Simulation summary

Cs2BaSrTe2F2 (P4mm) by vdW-DF3-opt2 → formation energy -2.2 eV/atom
CdZnS2 (I-42d) by PBEsol → formation energy -0.7 eV/atom
trigonal GaInSeTe (P3m1), two-dimensional structure, 1-layer by LDA (remark: doubtful: it includes the strain energy of another functional's geometry) → formation energy -0.3 eV/atom
tetragonal InPt₂Hf₂Sb (I4̄2d) by N12 → formation energy -0.8 eV/atom
Zr2TaSi2 (P4/mbm) by HSE06 → formation energy -0.9 eV/atom
monoclinic GaInAl₂N₄ (Cm) by SevenNet-l3i5+D3(BJ) (machine-learned potential) → formation energy -0.9 eV/atom
Li3Hg2In3Se8 (P-4) by SevenNet-0 (machine-learned potential) → formation energy -0.7 eV/atom
cubic GaCoFeSi (F4̄3m) by LDA (remark: doubtful: it includes the strain energy of another functional's geometry) → formation energy -0.4 eV/atom
tetragonal W₃VTa₂ (P4/mmm) by HSE06 (remark: doubtful: it includes the strain energy of another functional's geometry) → formation energy -0.1 eV/atom
La2CuAl6Si4 (R-3m) by HSE06 (remark: doubtful: it includes the strain energy of another functional's geometry) → formation energy -0.4 eV/atom
orthorhombic Al₅Zn₂Sr (Immm) by r²SCAN+D4 → formation energy -0.2 eV/atom
K2Li2ThS4 (C2/m) by HSE06 → formation energy -1.7 eV/atom
Ba2Hf3O8 (C2/m) by r²SCAN → formation energy -3.7 eV/atom
trigonal W₂Nb₂S₇Te (P3m1) by rev-vdW-DF2 (remark: doubtful: it includes the strain energy of another functional's geometry) → formation energy -1.0 eV/atom
trigonal AlTa₂Zr₃C₂ (P3m1) by r²SCAN+SOC (remark: doubtful: it includes the strain energy of another functional's geometry) → formation energy -0.6 eV/atom
Fe3CoB4 (Cm) by LDA (remark: doubtful: it includes the strain energy of another functional's geometry) → formation energy -0.5 eV/atom